Compound & Space group & Case & Method & Remark & Electron effective mass m* [mₑ] \\
\hline
tetragonal Ge$_{2}$Si & I-4m2, no. 119 & +2% (110) biaxial strain, out-of-plane dimension fixed & r2SCAN meta-GGA & - & 0.27 \\
monoclinic HfZr$_{2}$TiO$_{8}$ & Cm, no. 8 & - & DFT (PBEsol) & - & 0.92 \\
TiSn3S8 & R-3m & - & DFT (PBEsol) & - & 0.57 \\
orthorhombic SnGeSc₂Sb₂S₈ & C222 & (001) in-plane biaxial strain of +4.5%, no out-of-plane cell relaxation & DFT (PBEsol) & - & 0.12 \\
tetragonal Sr$_{2}$HfSnO$_{6}$ & I4/m, no. 87 & - & AM05 & doubtful & 0.38 \\
orthorhombic LuScInN$_{3}$ & Imm2, no. 44 & - & DFT (PBE) & - & 0.37 \\
W3MoSe8 & Pmm2 & +1.5% biaxial strain in the (010) plane & GFN1-xTB (tight binding) & doubtful & 0.96 \\
orthorhombic Ge$_{3}$Si$_{3}$N$_{8}$ & Imm2, no. 44 & +3% biaxial strain parallel to (001) & DFT (PBE) & - & 0.38 \\